Computed values

Q: What does HSE06 give for orthorhombic ScMoN₃ [Ama2] (biaxially strained by +3% in the (100) plane)?
A: The computed VBM–CBM gap is 1.76 eV.

Q: What does r2SCAN give for Pd10CdIn [C2/m]?
A: The ρ_calc is 11.49 g/cm3, the avg. NN distance r_NN is 2.774 angstrom, the lattice parameter a is 7.813 angstrom, the b-axis lattice constant is 7.977 angstrom, the c lattice constant is 6.297 angstrom and the angle β between the conventional lattice vectors a and c is 108.0 °.

Q: What does EAM (force field) give for tetragonal NiPt₂Fe [P4/mmm] (remark: doubtful: the cell and its end members may not have kept one structure)?
A: The ΔE_mix vs. Pm3̄m Ni₃Fe and Pm3̄m Pt₃Fe is -73.36 meV atom⁻¹.

Task: estimate the HSE06 result for monoclinic BaP₃ [C2/m].
Answer: wavenumber of the lowest-lying optical phonon at the Brillouin zone centre (negative if imaginary) 69.10 cm^-1

Task: estimate the rev-vdW-DF2 result for vacancy-ordered double perovskite Cs2ZrBr6 [Fm-3m] (remark: doubtful).
Answer: m_h* (harmonic average over directions) 1.214 mₑ

Q: What does TASK give for tetragonal AgScGeO₄ [I4̄]?
A: The average electron effective mass is 0.65 mₑ.

Q: What does r2SCAN+D3(BJ) give for V2W2O11 [R-3m]?
A: The average electron effective mass is 0.69 mₑ.

Q: What does vdW-DF2 give for SrSnSeO6 [P312]?
A: The wavenumber of the lowest-lying optical phonon at the Brillouin zone centre (negative if imaginary) is 114.7 cm^-1.

Q: What does MACE-MPA-0+D3(BJ) (machine-learned potential) give for orthorhombic CsCuSe [Cmcm] ([100] axis strained uniaxially by +1.2%) (remark: without LO-TO splitting)?
A: The highest phonon wavenumber at q = 0 (without LO–TO splitting) is 324 cm^-1.

Q: What does LDA give for monoclinic TiSn₃Te₈ [P2/m]?
A: The density of states within about 0.4 eV of the Fermi energy is 0.648 states/eV per atom.

Task: estimate the MS-B86bl result for hexagonal VNbCSn [P6̄m2].
Answer: average volume per atom 14.5 Å3/atom

Task: estimate the v2-sregTM result for monoclinic NaAlS₂ [C2/c].
Answer: computed minimum direct band gap 3.780 eV

Task: estimate the LDA result for orthorhombic Pb₂CdSSe₂ [Imm2] (remark: doubtful: it includes the strain energy of another functional's geometry).
Answer: formation energy per atom -0.49 eV atom⁻¹

Task: estimate the AM05 result for BaPd2Sn2 [C2/m].
Answer: density of states within about 0.2 eV of the Fermi energy 0.556 states/eV per atom

Task: estimate the r2SCAN result for monoclinic Mg₃ZnSeTe₃ [Cm].
Answer: static dielectric constant 8.1

Q: What does r2SCAN+rVV10 give for ZrSn2S5Se [Cm]?
A: The average volume per atom is 23.8 Å3/atom.